We ran HSE06 hybrid DFT on Pb2CuS3 [Immm] and found that its ΔE<sub>f</sub> is -0.35 eV/atom. When AuCoSe2 [P63/mmc] is calculated with DFT (PBEsol), the ΔE<sub>f</sub> is -0.21 eV/atom. When rhombohedral Sr<sub>2</sub>Ir<sub>3</sub>Cu [R-3m] is calculated with vdW-DF-cx, the ΔE<sub>f</sub> is -0.23 eV/atom. When Al7P2As3Sb2 [R3m] is calculated with DFT-LDA, the ΔE<sub>f</sub> is -0.40 eV/atom. When orthorhombic Nb<sub>2</sub>IrCo<sub>5</sub> [Amm2] is calculated with DFT (PBEsol), the ΔE<sub>f</sub> is -0.28 eV/atom. When orthorhombic Al<sub>2</sub>In<sub>2</sub>NAsSb<sub>2</sub> [Fmm2] is calculated with DFT-LDA, the ΔE<sub>f</sub> is -0.22 eV/atom. When rhombohedral Ti<sub>3</sub>C<sub>2</sub> [R-3m] is calculated with rev-vdW-DF2 (remark: doubtful: it includes the strain energy of another functional's geometry), the ΔE<sub>f</sub> is -0.84 eV/atom. We ran AM05 on rhombohedral Cs<sub>3</sub>NbSeTe<sub>3</sub> [R3m] and found that its ΔE<sub>f</sub> is -1.01 eV/atom.